Calculated properties

* Cl loss from SiCl4* to give SiCl3* and Cl* on the Si-terminated (110) facet of Mo3Si already carrying 8.9 O adatoms per nm², A = 1.35 nm²: optB88-vdW//rev-vdW-DF2 (remark: the same calculation in rev-vdW-DF2 missed its lab check on clean surfaces' barriers; the layer has a lower arrangement that the search missed; the layer rearranges into a higher form than its reference, and a lower one may exist) transition-state energy relative to the adsorbed reactant 1.31 eV, ETS relative to the gas-phase reactant 0.69 eV
* reaction Al(CH3)* → Al* + CH3* on Al/Rh-terminated RhAl(110) precovered with 4.0 Cl per nm², A = 1.01 nm²: optB88-vdW//rev-vdW-DF2 (remark: the same calculation in rev-vdW-DF2 missed its lab check on clean surfaces' barriers; the barrier may be too high, as the path starts above the reactants' lowest state) transition-state energy relative to the adsorbed reactant 1.78 eV, transition-state destabilization relative to the clean surface, both energies referenced to the gas (positive = less stable) 0.31 eV
* reaction Ru(EtCp)2* → Ru(cyclo[C(CHCH3)CHCHCHCH])(EtCp)* + H* on Ru(0001) precovered with 7.5 CO per nm², A = 1.59 nm²: rev-vdW-DF2 (remark: this method missed its lab check on clean surfaces' barriers) transition-state energy relative to the adsorbed reactant 0.47 eV, transition-state destabilization relative to the clean surface, both energies referenced to the gas (positive = less stable) -0.39 eV
* the reaction SiClN(C(CH3)(NCH3))(CH3)* → SiN(C(CH3)(NCH3))(CH3)* + Cl* on Co/Si-terminated CoSi2(110): RPBE//rev-vdW-DF2 (remark: the saddle is mainly another motion than the bond's breaking) transition-state energy relative to the adsorbed reactant 1.11 eV
* reaction Ir(EtCp)(cod)* → Ir(cod)* + (EtCp)* on Ir(111) precovered with 5.6 CO per nm², 1.61 nm² cell, cod: 1,5-cyclooctadiene: rev-vdW-DF2 (remark: this method missed its lab check on clean surfaces' barriers; the barrier may be too high, as the path starts above the reactants' lowest state; DFT didn't follow the whole path) transition-state energy relative to the adsorbed reactant 1.26 eV
* reaction Rh(EtCp)(cod)* → Rh(cyclo[C(CHCH3)CHCHCHCH])(cod)* + H* on Rh(111) precovered with 5.7 CO per nm², 1.57 nm² cell, cod: 1,5-cyclooctadiene: r²SCAN+rVV10//rev-vdW-DF2 (remark: the same calculation in rev-vdW-DF2 missed its lab check on clean surfaces' barriers; the slab's lower magnetic state isn't used) transition-state energy relative to the adsorbed reactant 0.28 eV, transition-state destabilization relative to the clean surface, both energies referenced to the gas (positive = less stable) -1.12 eV
* SiCl4* → SiCl3* + Cl* on the Ni-terminated (100) surface of δ-Ni2Si (b < a < c setting) with 2.9 CH2CHCH2/nm² preadsorbed, A = 1.05 nm²: optB88-vdW//rev-vdW-DF2 (remark: the same calculation in rev-vdW-DF2 missed its lab check on clean surfaces' barriers; the layer rearranges into a higher form than its reference, and a lower one may exist) transition-state energy relative to the adsorbed reactant 1.01 eV, ETS relative to the gas-phase reactant 0.35 eV
* reaction Al(hfac)(CH3)* → Al(hfac)* + CH3* on Al/Cu-terminated θ-CuAl2(101), hfac: hexafluoroacetylacetonate: RPBE//rev-vdW-DF2 transition-state energy relative to the adsorbed reactant 0.83 eV
* NH3* → NH2* + H* on the Al-terminated D0₂₃ ZrAl3(110) surface: rev-vdW-DF2 (remark: this method missed its lab check) transition-state energy relative to the adsorbed reactant 1.04 eV, ETS relative to the gas-phase reactant 0.11 eV
* elementary step Al(N(CH3)2)(C5H5)* -> Al(C5H5)* + N(CH3)2* over Al-terminated NiAl(100): r²SCAN+rVV10//rev-vdW-DF2 (remark: the same calculation in rev-vdW-DF2 missed its lab check; an adsorbate's ring lies on the surface, and has nearly left its metal) transition-state energy relative to the adsorbed reactant 1.13 eV
* the reaction cyclo[CH(SiH)CHCHCHCH]* → cyclo[CH(Si)CHCHCHCH]* + H* on Mo/Si-terminated tetragonal MoSi2(110): RPBE//rev-vdW-DF2 transition-state energy relative to the adsorbed reactant 0.48 eV
* Hf–Cp bond cleavage in CpHf(N(CH3)2)2* yielding Hf(N(CH3)2)2* and surface-bound Cp on the Hf/N termination of HfN(100): rev-vdW-DF2 (remark: this method missed its lab check; the barrier may be too low, as DFT didn't follow the whole path; a much lower path may exist; DFT didn't follow the whole path) transition-state energy relative to the adsorbed reactant 1.21 eV
* Al(CH3)3F* → Al(CH3)2F* + CH3* on Mo(321): RPBE//rev-vdW-DF2 (remark: a bond is so stretched that an adsorbate may be little more than its pieces) transition-state energy relative to the adsorbed reactant 0.03 eV
* reaction C2H2* → 2 CH* on Al/Cu-terminated η2-CuAl(001) (axes b < c < a): RPBE//rev-vdW-DF2 transition-state energy relative to the adsorbed reactant 2.27 eV, ETS relative to the gas-phase reactant 0.68 eV
* PF3* → PF2* + F* on the Si-terminated Mo5Si3(110) surface: rev-vdW-DF2 (remark: this method missed its lab check) transition-state energy relative to the adsorbed reactant 0.84 eV, ETS relative to the gas-phase reactant -0.39 eV
* the reaction Ru(acac)3* → Ru(acac)2* + acac* on Al-terminated RuAl(100) precovered with 11.2 H per nm², 1.61 nm² cell, acac: acetylacetonate: RPBE//rev-vdW-DF2 transition-state energy relative to the adsorbed reactant 0.28 eV